Simulation summary

Within PBEsol, RhCo2Ni (11-20) [P3m1] (6.4 Å film) is found to have a density of electronic states g(E) within roughly 0.2 eV on either side of the Fermi level of 1.422 states/eV per atom, a spin polarization near the Fermi level of -46.67 % and a largest on-site spin moment of 1.977 μB. The (100) surface of CaIrGa3 [I4mm] (8.4 Å film) was studied in optB88-vdW, where its density of electronic states g(E) within roughly 0.2 eV on either side of the Fermi level equals 0.547 states/eV per atom. Within r²SCAN+SOC, BaAu3Ge (100) [I4mm] (9.5 Å film) is found to have a density of electronic states g(E) within roughly 0.2 eV on either side of the Fermi level of 0.456 states/eV per atom. The (100) surface of Pd5Cu2Sb [I4/mmm] (10.1 Å film) was studied in r²SCAN+SOC, where its density of electronic states g(E) within roughly 0.2 eV on either side of the Fermi level equals 0.419 states/eV per atom. Within PBEsol, the (100) surface of Nb5Mo4 [I4/mmm] (14.4 Å film) is found to have a density of electronic states g(E) within roughly 0.2 eV on either side of the Fermi level of 0.885 states/eV per atom. PdNi2Al3 (101) [P4/mmm] (11.1 Å film) was studied in optB86b-vdW, where its density of electronic states g(E) within roughly 0.2 eV on either side of the Fermi level equals 0.464 states/eV per atom. Within LDA, Y2Ni2Te [P-6m2] is found to have a density of electronic states g(E) within roughly 0.2 eV on either side of the Fermi level of 1.163 states/eV per atom. Within r2SCAN, CoAu2CuSn4 (11-20) [P3m1] (6.2 Å film) is found to have a density of electronic states g(E) within roughly 0.2 eV on either side of the Fermi level of 0.622 states/eV per atom. A (100) slab of YIr2P2 (about 8 Å thick (on the ordered crystal's own axes), with Pt for the outermost Ir) was studied in LDA, where its density of electronic states g(E) within roughly 0.2 eV on either side of the Fermi level equals 0.602 states/eV per atom. HfCuSi2 [P4/nmm] was studied in HSE06, where its density of electronic states g(E) within roughly 0.2 eV on either side of the Fermi level equals 0.294 states/eV per atom. Zr2MoCu [P4/mmm] was studied in MGGAC, where its density of electronic states g(E) within roughly 0.2 eV on either side of the Fermi level equals 0.858 states/eV per atom and its average vF equals 3.712 10⁵ m/s. Within PBEsol, the (101) surface of TaMn5Al4 [P4/mmm] (11.7 Å film) is found to have a density of electronic states g(E) within roughly 0.2 eV on either side of the Fermi level of 0.862 states/eV per atom, a spin polarization near the Fermi level of -61.32 % and a largest on-site spin moment of 3.600 μB. SrCaAu2Zn2 (11-20) [P-3m1] (9.0 Å film) was studied in HSE06, where its density of electronic states g(E) within roughly 0.2 eV on either side of the Fermi level equals 0.465 states/eV per atom. Within HSE06, Fe5CoNi4 [P4/mmm] is found to have a density of electronic states g(E) within roughly 0.2 eV on either side of the Fermi level of 0.483 states/eV per atom, a spin polarization near the Fermi level of -61.26 % and a largest on-site spin moment of 3.213 μB. Within HSE06, the (100) surface of CaPtGe [Imm2] (10.8 Å film) is found to have a density of electronic states g(E) within roughly 0.2 eV on either side of the Fermi level of 0.311 states/eV per atom. Within r²SCAN+SOC, Nb5Ru6Pd (001) [Immm] (19.1 Å film) is found to have a density of electronic states g(E) within roughly 0.2 eV on either side of the Fermi level of 0.648 states/eV per atom. Within r²SCAN+D3(BJ), a sheet of WReS3Se [Cm] (1 layer) is found to have a density of electronic states g(E) within roughly 0.2 eV on either side of the Fermi level of 0.504 states/eV per atom. Within HSE06, Zr3TiN4 (100) [I4/mmm] (11.2 Å film) is found to have a density of electronic states g(E) within roughly 0.2 eV on either side of the Fermi level of 0.320 states/eV per atom. Within r2SCAN, BaFe2Si2 [I4/mmm] is found to have a density of electronic states g(E) within roughly 0.2 eV on either side of the Fermi level of 0.722 states/eV per atom. Within HSE12s, CaFe2Si2 [I4/mmm] is found to have a density of electronic states g(E) within roughly 0.2 eV on either side of the Fermi level of 0.400 states/eV per atom, a spin polarization near the Fermi level of -15.22 % and a largest on-site spin moment of 3.105 μB. Within BEEF-vdW, the (101) surface of Sr2YCu3O6 [P4/mmm] (10.7 Å film) (remark: doubtful) is found to have a density of electronic states g(E) within roughly 0.2 eV on either side of the Fermi level of 0.307 states/eV per atom. A (010) film of PtCoGe (about 9 Å thick (on the ordered crystal's own axes)) was studied in HISS, where its density of electronic states g(E) within roughly 0.2 eV on either side of the Fermi level equals 0.412 states/eV per atom. The (010) surface of CoFe2Se4 [C2/m] (3.5 Å film) was studied in BEEF-vdW (remark: doubtful), where its density of electronic states g(E) within roughly 0.2 eV on either side of the Fermi level equals 0.523 states/eV per atom, its spin polarization near the Fermi level equals 30.30 % and its largest on-site spin moment equals 1.921 μB. In2AlN2P (010) [Imm2] (10.0 Å film) was studied in PBEsol, where its density of electronic states g(E) within roughly 0.2 eV on either side of the Fermi level equals 0.111 states/eV per atom. Ir3RhAl4 (100) [I4/mmm] (10.6 Å film) was studied in HSE06 (remark: doubtful), where its density of electronic states g(E) within roughly 0.2 eV on either side of the Fermi level equals 0.237 states/eV per atom. BaRhAg2In4 (11-20) [R-3m] (4.6 Å film) was studied in HSE06, where its density of electronic states g(E) within roughly 0.2 eV on either side of the Fermi level equals 0.443 states/eV per atom. BaSrZn2Sn2 [P-3m1] was studied in HSE06, where its density of electronic states g(E) within roughly 0.2 eV on either side of the Fermi level equals 0.141 states/eV per atom. Within mBEEF, BaSrAl2 [Cmcm] is found to have a density of electronic states g(E) within roughly 0.2 eV on either side of the Fermi level of 0.444 states/eV per atom. Within r2SCAN, Sc4Zr5 (100) [I4/mmm] (9.5 Å film) is found to have a density of electronic states g(E) within roughly 0.2 eV on either side of the Fermi level of 1.369 states/eV per atom. LaZn3Al [I4mm] was studied in r²SCAN-L, where its density of electronic states g(E) within roughly 0.2 eV on either side of the Fermi level equals 0.426 states/eV per atom. Within PBEsol, the (110) surface of PtZnIn [F-43m] (4.3 Å film) is found to have a density of electronic states g(E) within roughly 0.2 eV on either side of the Fermi level of 0.355 states/eV per atom. Ti6Pb2O (10-10) [P-3m1] (5.1 Å film) was studied in r²SCAN+rVV10, where its density of electronic states g(E) within roughly 0.2 eV on either side of the Fermi level equals 1.200 states/eV per atom.